Calculated properties

HfO2 (Pca21, #29), Hf-site Sc neighboring Hf-site Ta (ScHf–TaHf), charge +1, spin 1/2, about C1 symmetry, nucleus: Ta with 7 O at 1.89 to 2.21 Å, part of the defect, 3.48 Å from the atom with the most spin by PBEsol on HSE06 geometries (remark: transition-metal guests' couplings missed their lab check; the PAW potential made test molecules' isotropic parts too large; the electron may be partly the host's own; the isotropic part lacks core polarization) → isotropic ¹⁸¹Ta hyperfine coupling a -1.93 MHz